formula	case	method	remark	stable charge with the Fermi level at the VBM of amorphous InGaZn4O7 [e]	stable charge with the Fermi level at the CBM of amorphous InGaZn4O7 [e]
interstitial O near the interface of amorphous HfO2 on amorphous InGaZn4O7	1.2 Å into the amorphous HfO2 from interface 1, bonded to 2 O at charge +2, bonded to 2 Hf + 1 Zn at charge -2	TASK	one site in one model; shallow levels aren't counted; includes a wider rearrangement of the stack; the defect moves or rebonds away from this site; its depth differs with its charge	2	-2